Simulation summary

Compound; System; Theory; Remark; Height relative to the topmost heavy atom of the surface before adsorption [Å]
aminated m-HfO2(001) (3.8 μ-NH2 nm⁻², 3.8 μ-OH nm⁻²); "C atom (in C6O6W; bonded to O and W; C-O 1.15 Å, C-W 2.05 Å; one of 4 alike) of reacted W(CO)6 (turned into C6H2NO6W (with NH2 from the slab, on Hf)), coverage 0.95 per nm²"; r2SCAN+rVV10; "the surface is metastable, as it has a lower form; other products may be lower"; 4.1